Ru in place of Ti at the (113) twin boundary in C54-phase TiSi₂, 1.4 solute atoms per nm², with a the shortest axis and c the longest by PBEsol + Landauer transport (remark: the same calculation in r2SCAN missed its lab check on pure metals' clean boundaries; may not be converged) => solute-induced increase in specific grain boundary resistance 0.28 fΩ m², specific resistance 1.93 fΩ m², electron reflection coefficient R (mean) 53.7 %, ballistic Landauer conductance per unit area 0.2779 ×10¹⁵ S/m²
Mg at the Σ7 (321)[-111] symmetric tilt grain boundary in bcc Mo, substituting for Mo, 1.08 solute atoms per nm² by r2SCAN + Landauer transport (remark: this method missed its lab check on pure metals' clean boundaries; may not be converged) => solute-induced increase in specific grain boundary resistance 0.088 fΩ m², specific resistance 0.854 fΩ m², electron reflection coefficient R (mean) 50.4 %, ballistic Landauer conductance per unit area 0.5906 ×10¹⁵ S/m²
Sn substituting for Al at the Σ5 (310)[001] symmetric tilt grain boundary in θ-CuAl2, 1.1 solute atoms per nm² by PBEsol + Landauer transport (remark: the same calculation in r2SCAN missed its lab check on pure metals' clean boundaries; may include another fault beside the boundary; may not be converged) => solute-induced increase in specific grain boundary resistance 0.030 fΩ m², specific resistance 0.478 fΩ m², electron reflection coefficient R (mean) 31.4 %, ballistic Landauer conductance per unit area 0.6565 ×10¹⁵ S/m²
F at the Σ13 (431)[-111] symmetric tilt grain boundary in fcc Cu, substituting for Cu, 3.07 solute atoms per nm² by PBEsol + Landauer transport (remark: the same calculation in r2SCAN missed its lab check on pure metals' clean boundaries; may not be converged) => solute-induced increase in specific grain boundary resistance 0.308 fΩ m², specific resistance 0.448 fΩ m², electron reflection coefficient R (mean) 34.2 %, ballistic Landauer conductance per unit area 0.7619 ×10¹⁵ S/m²
titanium-containing Σ = 5 (001) twist boundary in face-centred cubic Al, substituting for Al, 2.51 solute atoms per nm² by PBEsol + Landauer transport (remark: the same calculation in r2SCAN missed its lab check on pure metals' clean boundaries; may not be converged) => solute-induced increase in specific grain boundary resistance 0.303 fΩ m², specific resistance 0.525 fΩ m², electron reflection coefficient R (mean) 44.7 %, ballistic Landauer conductance per unit area 0.8513 ×10¹⁵ S/m²
B-decorated Σ13(431)/[1̄11] STGB in bcc-W, interstitial, 0.98 solute atoms per nm² by PBEsol+SOC + Landauer transport (remark: the same calculation in r2SCAN missed its lab check on pure metals' clean boundaries; the functionals differ widely on the added resistance; may not be converged) => solute-induced increase in specific grain boundary resistance -0.010 fΩ m², specific resistance 1.54 fΩ m², electron reflection coefficient R (mean) 54.1 %, ballistic Landauer conductance per unit area 0.3523 ×10¹⁵ S/m²
interstitial B at the Σ3 (112)[1-10] symmetric tilt grain boundary in L12 Al3Sc, 0.61 solute atoms per nm² by LAK + Landauer transport (remark: the same calculation in r2SCAN missed its lab check on pure metals' clean boundaries; may not be converged) => solute-induced increase in specific grain boundary resistance 0.030 fΩ m², specific resistance 1.81 fΩ m², electron reflection coefficient R (mean) 50.4 %, ballistic Landauer conductance per unit area 0.2788 ×10¹⁵ S/m²
P replacing Co at the Σ = 3 (112)[11̄0] symmetrical tilt grain boundary in C1 (fluorite) CoSi₂, 2.89 solute atoms per nm² by LAK + Landauer transport (remark: the same calculation in r2SCAN missed its lab check on pure metals' clean boundaries; the solute changed the boundary's structure; may not be converged) => solute-induced increase in specific grain boundary resistance 0.41 fΩ m², specific resistance 2.21 fΩ m², electron reflection coefficient R (mean) 64.1 %, ballistic Landauer conductance per unit area 0.2900 ×10¹⁵ S/m²
aluminum-containing Σ = 7 (321)[1̄11] symmetrical tilt boundary in face-centred cubic Ir, substituting for Ir, 3.62 solute atoms per nm² by r2SCAN + Landauer transport (remark: this method missed its lab check on pure metals' clean boundaries; the solute changed the boundary's structure; may not be converged) => solute-induced increase in specific grain boundary resistance 0.095 fΩ m², specific resistance 0.850 fΩ m², electron reflection coefficient R (mean) 63.0 %, ballistic Landauer conductance per unit area 0.7412 ×10¹⁵ S/m²
Sn at the Σ3 (112)[1-10] symmetric tilt grain boundary in fcc Rh, substituting for Rh, 1.41 solute atoms per nm² by r2SCAN + Landauer transport (remark: this method missed its lab check on pure metals' clean boundaries; may not be converged) => solute-induced increase in specific grain boundary resistance 0.039 fΩ m², specific resistance 0.407 fΩ m², electron reflection coefficient R (mean) 48.5 %, ballistic Landauer conductance per unit area 1.192 ×10¹⁵ S/m²
interstitial B at the (111) twin boundary in MnP-type NiSi, 0.88 solute atoms per nm² by PBEsol + Landauer transport (remark: the same calculation in r2SCAN missed its lab check on pure metals' clean boundaries; may not be converged) => solute-induced increase in specific grain boundary resistance 0 fΩ m², specific resistance 1.47 fΩ m², electron reflection coefficient R (mean) 47.8 %, ballistic Landauer conductance per unit area 0.3245 ×10¹⁵ S/m²
CsCl-type NiAl Σ3 (111)[11̄0] symmetric tilt boundary with Zn replacing Al, 1.76 solute atoms per nm² by PBEsol + Landauer transport (remark: the same calculation in r2SCAN missed its lab check on pure metals' clean boundaries; the solute hardly binds there; the solute's site lies off the boundary plane; may not be converged) => solute-induced increase in specific grain boundary resistance 0.032 fΩ m², specific resistance 0.712 fΩ m², electron reflection coefficient R (mean) 43.6 %, ballistic Landauer conductance per unit area 0.6119 ×10¹⁵ S/m²